Computed values

hexagonal Ni-Cu-Al compound Ni2Cu3Al3 (space group P-62m) was studied in optB88-vdW, where its formation energy per atom equals -0.37 eV/atom.
monoclinic cesium thallium indium bromide CsTl2InBr4 (space group P2/m) was studied in PET-MAD-S 1.6 (machine-learned potential), where its formation energy per atom equals -1.26 eV/atom.